Calculated properties

## rhombohedral AlCdAsSe (space group R3m), Si on the Al site (Si_Al), growth conditions giving the lowest defect formation energy
r2SCAN+rVV10 with HSE06 band edges results
defect formation energy ΔHD,q (q = +1, EF = EV): -0.59 eV
defect formation energy ΔHD,q (q = 0, EF = EV): 1.40 eV
defect formation energy ΔHD,q (q = -1, EF = EV): 3.61 eV

## monoclinic Cu2SiSe3 (space group Cc), F on the Se site (F_Se), 4a site at x = 0.38, y = 0.42, z = 0.12, growth conditions giving the lowest defect formation energy
r2SCAN with HSE06 band edges results
defect formation energy ΔHD,q (q = +1, EF = EV): 1.04 eV
defect formation energy ΔHD,q (q = -1, EF = EV): 2.81 eV

## alpha-quartz germanium dioxide (space group P3121), O vacancy defect (Vac_O), growth conditions giving the lowest defect formation energy
r2SCAN with HSE06 band edges results
remark: further charges may be stable
defect formation energy ΔHD,q (q = +2, EF = EV): -4.32 eV
defect formation energy ΔHD,q (q = 0, EF = EV): 0.62 eV

## Sr3Ga4O9 (space group P-1), interstitial O, in the growth that favours it most
r2SCAN with HSE06 band edges results
remark: further charges may be stable
defect formation energy ΔHD,q (q = +2, EF = EV): 0.61 eV
defect formation energy ΔHD,q (q = +1, EF = EV): 0.59 eV
defect formation energy ΔHD,q (q = 0, EF = EV): 1.73 eV
defect formation energy ΔHD,q (q = -1, EF = EV): 4.38 eV
defect formation energy ΔHD,q (q = -2, EF = EV): 6.97 eV